With PBEsol on rescaled r²SCAN geometries, we obtain for an excess oxygen atom in a-Mo₂C (in one cell, at the highest saddle of the easiest endless path, with nearby atoms Mo 1.96, Mo 1.99, Mo 2.16, C 2.24, Mo 2.40 Å away, without zero-point energy) (remark: not checked against measurements; for H in metallic glasses such barriers are mostly above the measured ones; a learned potential made the glass) an activation energy of permeation (per atom, from triplet O2 gas) of 0.11 eV and an activation energy of diffusion of 2.60 eV.

With r²SCAN ΔSCF, we obtain for an O interstitial defect neighboring substitutional Al in Ge (at the measured lattice, charge -1, atom: Ge with 1 O at 1.76 Å and 3 Ge at 2.42 to 2.43 Å, 1.8 Å from the defect) (remark: such values missed their lab check; one k-point can split like atoms by about 0.3 eV) an initial-state part of the Ge 2p shift (relative to the perfect crystal) of -0.36 eV and a final-state (screening) part of the Ge 2p shift (relative to the perfect crystal) of 0.27 eV.

Calculations on the transition state of the gas-phase oxidative addition Pt(acac)2 + HCl → PtH(acac)2Cl (singlet path; acac: acetylacetonate) with ωB97X-D3(BJ) yield a Cl-H distance (breaking bond) of 4.74 Å, a Cl-H Mayer bond order (breaking bond) of 0.00, a Pt-Cl distance (forming bond) of 4.43 Å, a Pt-Cl Mayer bond order (forming bond) of 0.07, a Pt-H distance (forming bond) of 1.50 Å and a Pt-H Mayer bond order (forming bond) of 0.95.

Calculations on the reaction SiH2CH3* → SiHCH3* + H* on Ni(111) with rev-vdW-DF2 (remark: not checked against measurements) yield a reaction energy (each species adsorbed separately) of -0.32 eV.